Computed values

With r2SCAN+rVV10, we obtain for monoclinic Ba2CaAl2As4 (C2/m) a mean on site force constant (Ba) of 58 N/m, a mean on site force constant (Ca) of 82 N/m, a mean on site force constant (Al) of 128 N/m and a mean on site force constant (As) of 109 N/m.
Calculations on Ba2MnB6O12 (R-3) with r2SCAN+U yield a mean on site force constant (Ba) of 95 N/m, a mean on site force constant (Mn) of 127 N/m, a mean on site force constant (B) of 652 N/m and a mean on site force constant (O) of 391 N/m.
Calculations on monoclinic LiSrCoF6 (P21/c) with r2SCAN+U yield a mean on site force constant (Li) of 54 N/m, a mean on site force constant (Sr) of 119 N/m, a mean on site force constant (Co) of 374 N/m and a mean on site force constant (F) of 108 N/m.
Calculations on rhombohedral NaNdSe2 (R-3m) with r2SCAN+rVV10 yield a mean on site force constant (Na) of 28 N/m, a mean on site force constant (Nd) of 119 N/m and a mean on site force constant (Se) of 85 N/m.
With r2SCAN, we obtain for trigonal RbGeIO6 (P312) a mean on site force constant (Rb) of 37 N/m, a mean on site force constant (Ge) of 432 N/m, a mean on site force constant (I) of 892 N/m and a mean on site force constant (O) of 255 N/m.
Calculations on CaCrP2O7 (P-1) with r2SCAN+U yield a mean on site force constant (Ca) of 126 N/m, a mean on site force constant (Cr) of 191 N/m, a mean on site force constant (P) of 1024 N/m and a mean on site force constant (O) of 360 N/m.
With r2SCAN+rVV10, we obtain for hexagonal SrPtSb (P-6m2) a mean on site force constant (Sr) of 57 N/m, a mean on site force constant (Pt) of 112 N/m and a mean on site force constant (Sb) of 148 N/m.
Calculations on rhombohedral LiGdSe2 (R-3m) with r2SCAN yield a mean on site force constant (Li) of 13 N/m, a mean on site force constant (Gd) of 124 N/m and a mean on site force constant (Se) of 86 N/m.
Calculations on monoclinic Sr6SeS5 (C2/m) with r2SCAN+rVV10 yield a mean on site force constant (Sr) of 85 N/m, a mean on site force constant (Se) of 88 N/m and a mean on site force constant (S) of 79 N/m.
Calculations on BaCo4Sb2O12 (I4/m) with r2SCAN+U yield a mean on site force constant (Ba) of 73 N/m, a mean on site force constant (Co) of 497 N/m, a mean on site force constant (Sb) of 580 N/m and a mean on site force constant (O) of 275 N/m.
Calculations on GaSnAsO6 (P-31c) with r2SCAN yield a mean on site force constant (Ga) of 326 N/m, a mean on site force constant (Sn) of 348 N/m, a mean on site force constant (As) of 567 N/m and a mean on site force constant (O) of 268 N/m.
With r2SCAN, we obtain for trigonal Ca4Ta2O9 (P-3c1) a mean on site force constant (Ca) of 149 N/m, a mean on site force constant (Ta) of 557 N/m and a mean on site force constant (O) of 204 N/m.
Calculations on orthorhombic strontium hydroxide (Sr(OH)2) (Pnma) with r2SCAN yield a mean on site force constant (Sr) of 128 N/m, a mean on site force constant (O) of 324 N/m and a mean on site force constant (H) of 273 N/m.
With r2SCAN+rVV10, we obtain for beta-AuSe (C2/m) a mean on site force constant (Au) of 152 N/m and a mean on site force constant (Se) of 154 N/m.
With r2SCAN+U, we obtain for triclinic CrTiF6 (P-1) a mean on site force constant (Cr) of 435 N/m, a mean on site force constant (Ti) of 346 N/m and a mean on site force constant (F) of 134 N/m.
With r2SCAN, we obtain for trigonal BaAg2S2 (P-3m1) a mean on site force constant (Ag) of 29 N/m, a mean on site force constant (Ba) of 80 N/m and a mean on site force constant (S) of 81 N/m.
Calculations on monoclinic LaTaN3 (Cm) with r2SCAN yield a mean on site force constant (La) of 185 N/m, a mean on site force constant (Ta) of 418 N/m and a mean on site force constant (N) of 237 N/m.
With r2SCAN, we obtain for rhombohedral ordered Mg2Sn0.5Ge0.5 (R-3m) a mean on site force constant (Mg) of 66 N/m, a mean on site force constant (Sn) of 112 N/m and a mean on site force constant (Ge) of 89 N/m.
With r2SCAN+rVV10, we obtain for LiSrBi (Pnma) a mean on site force constant (Li) of 34 N/m, a mean on site force constant (Sr) of 57 N/m and a mean on site force constant (Bi) of 67 N/m.
Calculations on monoclinic Mg2CoNb2O8 (C2/c) with r2SCAN+U yield a mean on site force constant (Mg) of 182 N/m, a mean on site force constant (Co) of 151 N/m, a mean on site force constant (Nb) of 540 N/m and a mean on site force constant (O) of 222 N/m.
Calculations on alpha-FeP4 (P21/c) with r2SCAN yield a mean on site force constant (Fe) of 310 N/m and a mean on site force constant (P) of 247 N/m.
With r2SCAN+rVV10, we obtain for tetragonal TlS (I4/mcm) a mean on site force constant (Tl) of 74 N/m and a mean on site force constant (S) of 83 N/m.
Calculations on orthorhombic YNiGa4 (Cmcm) with r2SCAN yield a mean on site force constant (Y) of 108 N/m, a mean on site force constant (Ni) of 146 N/m and a mean on site force constant (Ga) of 98 N/m.
With r2SCAN, we obtain for orthorhombic Na4(AsO4)(OH) (Pnma) a mean on site force constant (Na) of 58 N/m, a mean on site force constant (H) of 282 N/m, a mean on site force constant (As) of 816 N/m and a mean on site force constant (O) of 258 N/m.